low-density amorphous InGaZnO₄ (5.53 g/cm³), O atom (bonded to 2 In, 1 Ga and 1 Zn at 1.86 to 2.24 Å), quenched, defect-free, sample ID 5 by HSE06 on r²SCAN geometries (remark: such values missed their lab check; a learned potential made the glass) → NQCC C_Q for ¹⁷O -3.13 MHz